DFT results

1. amorphous InGaZnO4 (cooled at 270 K/ps), Zn atom (bonded to 4 O; 3.65 Å from the defect) at interstitial H (charge -1; as a hydroxyl; nearest metals Zn at 2.4 Å, Ga at 2.4 Å, Ga at 2.5 Å, In at 2.7 Å and Zn at 2.7 Å): HSE06 on r2SCAN geometries (remark: such values missed their lab check; a learned potential made the glass; the structure isn't a minimum in HSE06; it may ionize in a larger cell; metals trap two of the electrons, and in HSE06 such forms are almost never as stable as charge +1) quadrupole coupling C_Q of ⁶⁷Zn 21.8 MHz